Calculated properties

| crystal | symmetry | system | theory | remark | result |
|---|---|---|---|---|---|
| Cl_S-doped cubic ZnS (F-43m) at 1.56% S-site occupancy (4.0×10^20 cm^-3) | - | periodic array of neutral dopants, at the undoped r2SCAN lattice, no spin-orbit coupling | TASK on r2SCAN geometries | not checked against measurements | EF relative to the CB edge 0.621 eV |
| the reaction Ti(CH3)2* → Ti(CH3)* + CH3* on Si-terminated C49-TiSi2(021) (axes a < c < b) | - | - | r2SCAN+rVV10//rev-vdW-DF2 | the same calculation in rev-vdW-DF2 missed its lab check; a bond is so stretched that an adsorbate may be little more than its pieces | reaction barrier measured from the adsorbed reactant 0.01 eV |
| monoclinic gallia | - | F_O–Be_Ga complex, charge +1, spin 1/2, on the Ga site with 4 O at a mean 1.84 Å and the O site with 3 Ga at a mean 1.91 Å, about C1 symmetry, nucleus: Be with 3 O at 1.59 to 1.74 Å and 1 F at 1.71 Å, part of the defect, 1.74 Å from the atom with the most spin | hybrid DFT (HSE06) | - | A_iso(⁹Be) 2.62 MHz; ⁹Be anisotropic hyperfine parameter b (A∥ = a + 2b) -1.20 MHz; quadrupole interaction constant eQV_zz/h for ⁹Be -0.95 MHz; electric field gradient asymmetry parameter 0.86; atomic spin population (Voronoi partitioning) -0.006 electrons; s-orbital spin population in the atom's PAW sphere -0.002 electrons |
| the aqueous oxidation of the Si-H bond of SiH2(CH3)-H (a cluster model of hydrogen-rich SiC or SiCO) by peracetic acid | - | 3 further explicit waters, etchant at 1 mol/L, multistep oxidation | ωB97M-V/SMD//B3LYP-D4 | this method missed its lab check; the change with temperature is unreliable | Gibbs energy of activation at 80 °C taken as the largest increase from the reactants or any preceding minimum 149.9 kJ/mol; log₁₀(k_TST/s⁻¹) per bond (80 °C, [etchant] = 1 M) -9.3 |
| first transition state in the aqueous oxidation of the Si-Si bond of SiF3-Si(OH)3 (a cluster model of silicon) by peracetic acid | - | 3 further explicit waters, etchant at 1 mol/L, multistep oxidation; at this point: Si-O forms and H transfer | B3LYP-D4/C-PCM | - | Si–Si(leaving group) distance 2.345 Å; imaginary frequency (absolute value) 441 cm⁻¹; d(Si–O) of the forming bond 2.264 Å; angle between the incoming and leaving groups at the reaction center 81 degrees |
| α-cristobalite SiO2(101) with 4.9 single silanols per nm² | - | reaction Si-O-H* + Zr(NMe2)4 → Si-O-Zr(NMe2)3* + HNMe2 (next cycle's ligand exchange; following O-H* + SiCl4 → O-SiCl3* + HCl and then O-SiCl3* + H2O → O-SiCl2(OH)* + HCl and then O-SiCl2(OH)* + H2O → O-SiCl(OH)2* + HCl and then O-SiCl(OH)2* + H2O → O-Si(OH)3* + HCl; the grafted Si is bonded to one O of the surface), 1.63 nm² cell | r2SCAN+rVV10 | - | ZPE correction to the pre-reaction adsorption energy 0.02 eV; ΔZPE (separated reactants → separated products) 0.03 eV |
| amorphous hydrogenated silicon-rich nitride (SiN:H) with 13 atomic percent hydrogen (simulation cell Si52N56H16) | - | reaction Si-N + HCl → Si-Cl + H-N of one molecule with one Si-N bond, at one 1.76 Å bond picked for a low product, with the attacked Si bonded to 1 H, 2 N and 1 Si, and the leaving N to 3 Si at angles of 119° and 125° to the bond | PBE0-D3(BJ) on r2SCAN+rVV10 geometries | barely checked against measurements; the glass is a bond-switching model; probably about 0.2 eV too low, to judge by coupled cluster on molecules; the highest of 2 saddles; leaves out any barrier to the bond's final parting; a higher saddle may lie on the way | energy of the transition state with respect to the separated reactants (free molecule and glass) 0.44 eV; barrier to reaction from the molecule's energetically most favourable state beside the bond 0.87 eV |
| silicon vacancy close to the interface between a SiO2 overlayer and 4H-SiC(11-20) | - | 2.3 Å into the 4H-SiC from interface 1, at a site bonded to 4 C, Fermi level at the VBM of 4H-SiC, against Si | hybrid DFT (HSE06) | one site in one model; the defect moves or rebonds away from this site; a broken-symmetry spin state; not checked against measurements | ΔEf, charge state 0 6.67 eV |
| an O vacancy near the interface of amorphous HfO2 on amorphous In3GaZn2O8 | - | 2.0 Å into the amorphous In3GaZn2O8 from interface 2, total charge 0, reaction: the O vacancy + H2 → 2 H on its cations | r2SCAN + transition-state theory with a kT/h prefactor | one path at one site in one model; only one step of a longer route, starting from an intermediate; not checked against measurements | order of magnitude, log10(k/s⁻¹), of the forward rate with zero-point vibrational energy correction at 125 °C 6.3; order of magnitude, log10(k/s⁻¹), of the forward rate with zero-point vibrational energy correction at 400 °C 9.2; decadic logarithm of the ZPVE-corrected rate constant of the reverse reaction in s⁻¹ at 125 °C 4.0; decadic logarithm of the ZPVE-corrected rate constant of the reverse reaction in s⁻¹ at 400 °C 7.9 |
| hafnium dioxide (101) surface | P21/c | baddeleyite structure, axes a < b < c, β = 100°, 16.8 Å slab, relaxed in the 1×1 cell, cut between atomic planes 1.10 Å apart, with O outermost on both sides | DFT (r2SCAN) | may be a surface state | ionisation potential (vacuum level minus highest occupied level) 6.23 eV |
| zircon-type ZrSiO4 | - | H_i–La_Zr complex, charge +1, spin 1/2, about C1 symmetry, nucleus: O with 1 Si at 1.68 Å, 1 Zr at 2.22 Å and 1 La at 2.58 Å, with the most spin | DD-PBE0 on HSE06 geometries | this charge is never the stable one | isotropic part of the ¹⁷O hyperfine tensor -60.3 MHz; anisotropic ¹⁷O hyperfine coupling constant b (A∥ = a + 2b) -81.7 MHz; e²qQ/h for ¹⁷O -8.57 MHz; atomic spin population (Voronoi partitioning) 0.512 electrons |
| bcc Mo Σ13(510)[001] symmetric tilt GB with Sc solute | - | substituting for Mo, 3.95 solute atoms per nm² | PBEsol + Landauer transport | the same calculation in r2SCAN missed its lab check on pure metals' clean boundaries; may not be converged | increase in resistance-area product over the clean boundary 0.312 fΩ m²; resistance-area product 0.872 fΩ m²; mean electron reflectance 52.6 %; Landauer G/A 0.6032 ×10¹⁵ S/m² |
| rutile TiO2 with 4 Ti replaced by V, plus 1 Ti vacancy, per 12 formula units | - | lowest arrangement found, stress-free, space group P1 | DD-PBE0 on r2SCAN+rVV10 geometries | not checked against measurements | calculated E_gap 2.69 eV |
| cubic Y2O3 | Ia-3 | Ca on Y's site next to N on O's site, charge +2, spin 1, on the Y site with 6 O at a mean 2.28 Å, about C1 symmetry, nucleus: Y with 5 O at 2.13 to 2.28 Å and 1 N at 2.67 Å, 2.67 Å from the atom with the most spin | DD-PBE0 on HSE06 geometries | - | atomic spin population (Voronoi partitioning) 0.013 electrons |
| pristine (10-10) face of AlN | - | ordered monolayer of the phosphonic acid C12H11O3P (R-PO(OH)2 → RPO3H* + H*, R = biphenyl-4-yl, H* on a surface anion), 4.32 molecules per nm², 2 per cell | BEEF-vdW on rev-vdW-DF2 geometries | not checked against measurements; protons moved, so the layer isn't quite the equation's product; the molecules pull a cation off the surface, and may etch it | monolayer formation energy per molecule from the uncoated substrate and the vapor (negative values favorable) -5.65 eV |
| W substituting for Si at the coincidence interface of C54 TiSi2(001) with bcc Ta(110) | - | substituting for Si 0.9 Å from the interface plane, one solute atom per 1.18 nm², matched at 6:15 surface cells, rotated by 10.7°, Ta strained by 1.6% and 0.2%, with a the shortest axis and c the longest | DFT (r2SCAN) | not checked against measurements; an idealized interface, with no sites tried inside the Ta | segregation energy from substitutional solution in the TiSi2 bulk (negative when the solute is bound) -1.20 eV |
| In2O3 with an amorphous structure | - | In atom (bonded to 5 O; to 6 O without the defect; 2.77 Å from the defect) at interstitial H (charge -1; as a hydroxyl; nearest metals In at 2.6 Å, In at 2.7 Å, In at 2.7 Å, In at 2.8 Å and In at 2.9 Å) | HSE06 on r2SCAN geometries | such values missed their lab check, which had only other elements; a learned potential made the glass; it may ionize in a larger cell; metals trap two of the electrons, and in HSE06 such forms are almost never as stable as charge +1; includes a lasting rearrangement of the glass | nuclear quadrupole interaction constant C_Q(¹¹⁵In) -166 MHz |
| the reaction Co(EtCp)2(g) + Al(CH3)3(g) → CoAl(s) + 19/9 cyclo[C(CHCH3)CHCHCHCH](g) + 11/18 H2(g) + 20/9 CH4(g) | - | - | r2SCAN+rVV10//rev-vdW-DF2 | this method missed its lab check, putting depositions too far uphill | ZPE-uncorrected reaction energy (electronic energies only) 0.17 eV; reaction free energy at 200 °C with each gas at 1 bar -1.70 eV; reaction free energy at 300 °C with each gas at 1 bar -2.04 eV; reaction free energy at 400 °C with each gas at 1 bar -2.39 eV |
| rearranged a-Si3N4 with F and NH, loaded with 3.4 adsorbed HF per nm² | - | removal of one surface atom as SiF4(g), 1.16 nm² cell | r2SCAN+rVV10 | not checked against measurements; a rebuilt layer, which a real surface needn't reach; an upper bound; one patch of a glass that a learned potential made | energy of removal at the most favourable site found, using surface ligands where any are needed 3.91 eV |
| AB-type thermal ALD of Rh on the Rh(211) surface (A = Rh(hfac)(CO)2, B = HCOOH) | - | doses: 10 Pa for 2 s then 100 Pa for 10 s, with 5 s purges, hfac: hexafluoroacetylacetonate | a mean-field microkinetic model on rev-vdW-DF2 (worse than guessing on published processes) | this model missed its lab check; every site acts as a step edge in the model; the precursor already loosens a ligand as it lands; the model has no sink for the precursor's carbon, so any that stays limits growth; no sign that the precursor is stable; rests on which adsorbates are assumed to crowd each other; the precursor may go on decomposing, so the real window may end far lower; the film may be impure | highest temperature of the ALD window, scanned from 50 to 400 °C 400 °C |
| Si-Si cleavage by OH⁻(aq) in SiGe modeled as the SiF3-Si(SiH3)(GeH3)2 cluster | - | 3 further explicit waters, etchant at 1 mol/L, associative path | ωB97M-V/C-PCM//B3LYP-D4 | this method missed its lab check | relative free energy ΔG of the adduct IM1 at 25 °C (separated reactants taken as zero) -78.1 kJ/mol; Gibbs energy change from the separated reactants to transition state 2 (Si–Si bond scission) at 25 °C -43.9 kJ/mol; Gibbs energy of the 2nd intermediate with respect to the infinitely separated reactants at 25 °C (bond ruptured, new group attached to the centre) -51.8 kJ/mol; free energy of the third intermediate, with the bond cleaved and a new group attached to the centre, with respect to the isolated reactants at 25 °C -35.5 kJ/mol; Gibbs free energy of the fourth transition state (H transfer) relative to the separated reactants at 25 °C -32.0 kJ/mol; product-complex free energy at 25 °C, referenced to the free reactants -163.0 kJ/mol |
| InGaZnO4 with an amorphous structure | - | In atom (neighbours O at 2.10, 2.11, 2.14, 2.19, 2.24 and 2.34 Å; nearest metal Ga at 2.94 Å; 8.13 Å from the defect) at an O vacancy holding one H (charge 0; as H on metal; the missing O was bonded to 2 Ga and 2 Zn; nearest metals Zn at 1.7 Å, Zn at 2.0 Å, Ga at 2.2 Å, Ga at 2.4 Å and Zn at 3.4 Å) | LAK on r2SCAN geometries | a learned potential made the glass; this form is never the stable one in HSE06 | s-orbital spin population in the atom's PAW sphere 0.002 electrons; α minus β p-electron population in the atom's PAW sphere 0.001 electrons; local d spin magnetization in the PAW sphere 0.001 electrons |
| alpha-calcium difluoride | - | Y_Ca–O_F complex, charge +1, Cs symmetry, local vibrational mode: the only one | DFT (r2SCAN) | may lie within the host's longitudinal optical band | isotopic shift in harmonic frequency when the defect's ¹⁶O is replaced by ¹⁸O -5.4 cm⁻¹ |
| gaseous ZrCl3(dmp) | - | name: trichloro(3-dimethylaminopropyl)zirconium | G0W0@ωB97X-D3(BJ)//ωB97X-D3(BJ) | not checked against measurements | electron binding energy of occupied level 19, numbered downward from the highest with degenerate levels taken together 22.6 eV; electron binding energy of occupied level 20, numbered downward from the highest with degenerate levels taken together 23.7 eV; electron binding energy of occupied level 21, numbered downward from the highest with degenerate levels taken together 23.9 eV; electron binding energy of occupied level 22, numbered downward from the highest with degenerate levels taken together 24.1 eV; electron binding energy of occupied level 23, numbered downward from the highest with degenerate levels taken together 25.1 eV; electron binding energy of occupied level 24, numbered downward from the highest with degenerate levels taken together 29.8 eV |
| entrance-channel complex of the gas-phase Al(C2H5)(OH)2 + H2O → Al(OH)3 + C2H6 protolysis | - | singlet | ωB97X-D3(BJ) | - | entropy difference ΔS vs. free reactants (298 K, 1 bar) -125.3 J/(mol K); Hirshfeld charge of the first reactant fragment -0.26 e |
| bulk crystalline CdF2 | Fm-3m | etch reaction CdF2(s) + CH3OH(g) → CdF(OCH3)(g) + HF(g) | RPBE//r2SCAN+rVV10 | only r2SCAN+rVV10 has a lab check's verdict | ΔE_rxn per atom removed (overall reaction) 1.92 eV |
| single Co adatom on the Ru(0001) surface whose outermost layer is one-quarter Zr | - | - | transition-state theory on PBEsol with r2SCAN+rVV10's prefactor | not checked against measurements; the added element's arrangement is assumed | hop frequency per pathway in the easiest direction at 25 °C 5.8e-07 s⁻¹; hop frequency per pathway in the easiest direction at 100 °C 0.0038 s⁻¹; hop frequency per pathway in the easiest direction at 250 °C 85 s⁻¹; hop frequency per pathway in the easiest direction at 400 °C 22000 s⁻¹ |
| zinc-blende InP | F-43m | interstitial Ni, charge +1, 1 unpaired electron | DFT-PBEsol | its small supercell probably lowers the symmetry; from a small supercell, whose images affect the defect strongly; sensitive to a small gap between the defect's levels | bond-stretching force constant k between Ni and its nearest P neighbor 4.0 eV/Å²; bond-stretching force constant between nickel and its 2nd closest phosphorus atom 2.2 eV/Å²; Ni–P bond-stretching force constant k (3rd closest P atom) 2.4 eV/Å²; bond-stretching force constant k between Ni and its nearest In neighbor 2.5 eV/Å²; bond-stretching force constant between nickel and each of its 2nd to 3rd closest indium atoms 1.9 eV/Å² |
| bare α-Al2O3(0001) | - | reaction GaEt3 → GaEt2* + Et* (dissociative adsorption), 1.37 nm² cell | r2SCAN+rVV10 | - | ZPE correction to the pre-reaction adsorption energy 0.04 eV; ΔZPE_rxn (separated reactants → product) 0.01 eV |
| Mn substituting for Al at the coincidence interface of NiAl(110) with Si-terminated 3C-SiC(111) | - | one solute atom per 1.16 nm², matched at 10:14 surface cells, rotated by 10.9°, SiC strained by 1.4% and -0.6% | DFT (r2SCAN) | not checked against measurements; an idealized interface, with no sites tried inside the SiC; may not be fully relaxed | E_seg,FS (substitutional site in bulk NiAl, solute on the NiAl fracture surface, negative if favourable) 0.00 eV |
| the reactant complex of the gas-phase protolysis IrCl(CO)3 + (CH3)2NNH2 → Ir(CH3N(CH3)NH)(CO)3 + HCl | - | singlet | PW6B95-D3(BJ)//ωB97X-D3(BJ) | not checked against measurements | enthalpy relative to the separated reactants at 298 K -28.8 kJ/mol |
| elemental silicon | Fd-3m | interstitial Ta at the Frank partial of vacancy type, Burgers vector 1/3⟨111⟩, line along ⟨110⟩, fault plane (111), core structure: 5/7 ring, with every atom fourfold, one defect per 15.4 Å of line | DFT (r2SCAN) | this method missed its lab check | defect–dislocation binding energy at EF = EV + 0.15 eV, positive for attraction 1.62 eV; defect–dislocation binding energy at EF = EV + 0.54 eV, positive for attraction 1.66 eV |